Calculated properties

Fe on Ga's site next to interstitial Li in wurtzite GaN in P63mc (charge 0, spin 2, about Cs symmetry, nucleus: Li with 3 N at 1.89 to 1.98 Å, 1 Fe at 2.33 Å and 5 Ga at 2.34 to 2.45 Å, part of the defect, 2.33 Å from the atom with the most spin) was studied in PBEsol on HSE06 geometries, where its isotropic hyperfine constant a(⁷Li) equals -0.40 MHz, its anisotropic ⁷Li hyperfine constant b (A∥ = a + 2b) equals 1.90 MHz, its ⁷Li quadrupolar coupling constant C$_{Q}$ equals -0.26 MHz and its spin-up minus spin-down electron count in the atom's Voronoi cell equals 0.001 electrons.

Al-site Li in wurtzite AlN in P6$_{3}$mc (charge +1, spin 3/2, about C3v symmetry, nucleus: Li with 4 N at 2.01 to 2.10 Å, part of the defect, 2.09 Å from the atom with the most spin) was studied in DD-PBE0 on HSE06 geometries, where its isotropic hyperfine constant a(⁷Li) equals -2.07 MHz, its anisotropic ⁷Li hyperfine constant b (A∥ = a + 2b) equals -1.06 MHz, its ⁷Li quadrupolar coupling constant C$_{Q}$ equals 0.15 MHz and its spin-up minus spin-down electron count in the atom's Voronoi cell equals 0.128 electrons.